{"compound": "ZnBaO₂", "space_group": "Pnma, orthorhombic", "method": "HSE", "lattice constant a [Å]": 6.061, "lattice constant b [Å]": 3.471, "lattice constant c [Å]": 12.48, "density [g/cm³]": 5.935, "mean distance to the nearest neighbour [Å]": 2.108, "shortest distance between two atoms [Å]": 1.883}
{"compound": "Ti₃Zr₂N₅(010) surface", "space_group": "Immm, orthorhombic", "system": "6.6 Å film", "method": "GGA-PBEsol", "computed band gap [eV]": 0.00}
{"compound": "Co₂CuGe₂", "space_group": "P2/c, monoclinic", "method": "r²SCAN", "density of states within about 0.4 eV of the Fermi level [states/eV per atom]": 0.456, "spin polarisation near the Fermi level [%]": -4.06, "largest spin moment on one atom [μB]": 0.761}
{"compound": "Ca3Cu4Ga4", "space_group": "I-43m", "system": "Pt substituting for Cu, 1 in 16", "method": "r²SCAN", "lattice constant a [Å]": 7.487, "mean distance from the doped site to its 7 nearest neighbours [Å]": 2.611, "change in volume per atom [%]": 0.614}
{"compound": "Cu₄Ca₂SiGe(10-10) surface", "space_group": "P-3m1, trigonal", "system": "10.6 Å film", "method": "GGA-PBEsol", "work function [eV]": 3.33}
{"compound": "NaLiBe2P2", "space_group": "P-3m1", "system": "(11-20) surface, 9.1 Å film", "method": "PBEsol+D3(BJ)", "computed smallest direct gap [eV]": 1.518}
{"compound": "Al₂Mg₆Sr", "space_group": "P4/mmm, tetragonal", "system": "neutral missing Mg atom (site 2 of 3), 72-atom cell", "method": "optB88-vdW", "density of states within about 0.4 eV of the Fermi level [states/eV per atom]": 0.470}
{"compound": "SrCsSbBr₆(11-20) surface", "space_group": "P312, trigonal", "system": "3.8 Å film", "method": "vdW-DF2", "remark": "doubtful: it includes the strain energy of another functional's geometry", "surface energy [J/m2]": 0.20}
{"compound": "Ni₂La₂Ca(100) surface", "space_group": "Cmmm, orthorhombic", "system": "8.3 Å film", "method": "r²SCAN", "work function [eV]": 2.30}
{"compound": "Sr2CaCu2", "space_group": "P4/mbm", "system": "neutral Cu vacancy, 30-atom cell, from the pure elements", "method": "r²SCAN", "defect formation energy [eV]": 0.32}
{"compound": "Ag2CuTiS4", "space_group": "I-42m", "system": "Sc substituting for Ti, 1 in 4", "method": "SG4", "density of states within about 0.4 eV of the Fermi level [states/eV per atom]": 0.628}
{"compound": "tetragonal BaO₂(100) surface", "system": "20.8 Å film", "method": "r²SCAN", "electron affinity [eV]": 1.35}
{"compound": "InZnHfSc", "space_group": "P4mm, tetragonal", "method": "GGA-PBEsol", "elastic Debye temperature [K]": 261.7}
{"compound": "CoNb₅(010) surface", "space_group": "Cmmm, orthorhombic", "system": "13.3 Å film", "method": "r²SCAN", "mean distance to the nearest neighbour [Å]": 2.666, "distance between the film's outermost nuclei [Å]": 11.12, "shortest distance between two atoms [Å]": 2.538}
{"compound": "C14 Laves phase Na₂K(10-10) surface", "system": "19.0 Å film", "method": "r²SCAN", "mean distance to the nearest neighbour [Å]": 3.915, "distance between the film's outermost nuclei [Å]": 17.17, "shortest distance between two atoms [Å]": 3.667}
{"compound": "Ti2CSb", "space_group": "P63/mmc", "system": "(10-10) surface, 5.6 Å film", "method": "r²SCAN", "mean distance to the nearest neighbour [Å]": 2.264, "distance between the film's outermost nuclei [Å]": 4.705, "shortest distance between two atoms [Å]": 2.020}
{"compound": "Ga₂CaSr", "space_group": "Amm2, orthorhombic", "method": "HSE", "remark": "doubtful: it includes the strain energy of another functional's geometry", "energy of formation [eV/atom]": -0.42}
{"compound": "Mo₂W₂S₇Te", "space_group": "Pm, monoclinic", "system": "substitutional Bi on the Mo site (next to 5 S and 1 Te), 1 in 4", "method": "r²SCAN+D3(BJ)", "substitution energy [eV]": 6.22}
{"compound": "Pd9ZnBi2", "space_group": "P4/mmm", "system": "Cd substituting for Pd (site 4 of 4), 5.56% Cd", "method": "GGA-PBEsol", "density of states within about 0.4 eV of the Fermi level [states/eV per atom]": 0.399}
{"compound": "SnCuTi₂", "space_group": "P4/mmm, tetragonal", "system": "neutral Ti-on-Sn antisite, 32-atom cell", "method": "r²SCAN", "density of states within about 0.4 eV of the Fermi level [states/eV per atom]": 1.019}
{"compound": "YGa4Al", "space_group": "Pmma", "method": "GGA-PBEsol", "density of states within about 0.4 eV of the Fermi level [states/eV per atom]": 0.352}
{"compound": "Zn₂Al₂Au₂Sc₃", "space_group": "Cm, monoclinic", "method": "r²SCAN", "energy of formation [eV/atom]": -0.65}
{"compound": "PbMgSe₂", "space_group": "P-1, triclinic", "system": "neutral missing Se atom (next to 3 Mg and 3 Pb), 32-atom cell, from the pure elements", "method": "r²SCAN+SOC", "remark": "doubtful: it includes the strain energy of another functional's geometry", "defect formation energy [eV]": 2.40}
{"compound": "As₃SeS₂Cl₃", "space_group": "R3, rhombohedral", "method": "HSE06+D3(BJ)", "volume [Å³/atom]": 22.1}